Calculations on the reaction O-Si(OEt)3* + O → O-Si(OEt)2(OCHMe)* + OH (hydrogen abstraction by a radical; following O-H* + Si(OEt)4 → O-Si(OEt)3* + EtOH; the grafted Si is bonded to one O of the surface) on hydroxylated α-cristobalite SiO<sub>2</sub>(101) (single silanols, 4.9 OH/nm²) (A<sub>cell</sub> = 1.63 nm²) with r2SCAN+rVV10 yield a highest occupied level of the slab (before the step, relative to vacuum) of -7.14 eV, a lowest unoccupied level of the slab (before the step, relative to vacuum) of -1.09 eV, a highest occupied level of the slab (after the step, with any gaseous product gone, relative to vacuum) of -4.46 eV and a lowest unoccupied level of the slab (after the step, with any gaseous product gone, relative to vacuum) of -1.33 eV. Calculations on the reaction Si-H* + InMe2(dmp) → Si-InMe(dmp)* + CH4 (ligand exchange on a hydrogen-ended surface; dmp = 3-dimethylaminopropyl) on Si(100)-(2×1), with one H on each dimer atom (1.18 nm² cell) with r2SCAN+rVV10 (remark: its k-points omit Γ, so the gap may be too wide) yield a highest occupied level of the slab (before the step, relative to vacuum) of -5.26 eV, a lowest unoccupied level of the slab (before the step, relative to vacuum) of -3.56 eV and a highest occupied level of the slab (after the step, with any gaseous product gone, relative to vacuum) of -4.37 eV.